Calculations on NaGa₆Al₂TaN₁₀ (space group R3m) with r²SCAN yield a density ρ of 5.98 g/cc, a formation energy ΔEcp relative to the most competing phases of 32 meV atom⁻¹ and a cohesive energy per atom of 4.97 eV per atom.
With r²SCAN, we obtain for Ag₉Au₁₇Sb (space group Imm2) a density ρ of 15.43 g/cc, a formation energy ΔEcp relative to the most competing phases of 24 meV atom⁻¹, a cohesive energy per atom of 3.25 eV per atom and a DOS at EF of 0.25 per eV per atom.
Calculations on NiCuGe (space group P6₃/mmc) with r²SCAN yield a density ρ of 8.90 g/cc, a formation energy ΔEcp relative to the most competing phases of 80 meV atom⁻¹, a cohesive energy per atom of 4.23 eV per atom and a DOS at EF of 0.30 per eV per atom.
With r²SCAN, we obtain for Zr₂Ti₃N₆ (space group C2/m) a density ρ of 5.55 g/cc, a cohesive energy per atom of 6.71 eV per atom and a DOS at EF of 0.212 per eV per atom.